First-principles data

When an isolated slab with 8 metal-atom layers built from bulk P21/c HfO2 in the (011) orientation (relaxed in-plane lattice parameters, as-cut surface areas, clean surfaces) is calculated with one-shot HSE06 on r2SCAN+rVV10 orbitals and geometries (remark: not checked against measurements; the k-mesh can miss a band edge), the χ (bulk CBM, two-surface average) is 1.42 eV. When an isolated slab with 6 metal-atom layers built from bulk P21/c Hf0.5Zr0.5O2 in the (001) orientation (interleaved Hf and Zr planes, top and bottom surfaces each with 1 NH3 adsorbed per 27 Å² cell) is calculated with one-shot HSE06 on r2SCAN+rVV10 orbitals and geometries (remark: not checked against measurements; sensitive to the arrangement of H; the k-mesh can miss a band edge), the χ (from bulk CBM, face with higher E_vac) is 1.81 eV and the E_ea relative to the bulk conduction-band edge (face with the lower vacuum energy) is 1.66 eV. We ran r2SCAN+rVV10 on an isolated GaN(0001) slab of 4 cation planes built from the P6_3mc wurtzite phase ((2×2) surface cell, OH⁻ on the positive face and H⁺ on the negative face, 3 of each added per 35 Å²) (remark: not checked against measurements; sensitive to the arrangement of H; the k-mesh can miss a band edge) and found that its bulk-referenced electron affinity (positive polarization face) is 2.74 eV and its electron affinity E_vac − E_C (bulk E_C, surface with negative bound polarization charge) is 2.04 eV. When a slab model of the orthorhombic Pca21 ZrO2 (100) surface (free-standing, 6 cation layers) (peroxide-type oxygen adsorption on both sides, 1 O per side per 26 Å² cell, polar c-axis) is calculated with r2SCAN+rVV10 (remark: not checked against measurements; it may have no barrier to the lower form; only metastable; the k-mesh can miss a band edge), the χ (bulk CBM, two-surface average) is 3.30 eV. When anatase TiO2 (001) (bulk I41/amd, free-standing slab, 4 cation layers) (zero adsorbate coverage) is calculated with HSE06 on r2SCAN+rVV10 geometries (remark: not checked against measurements; the k-mesh can miss a band edge), the χ (bulk CBM, two-surface average) is 4.27 eV.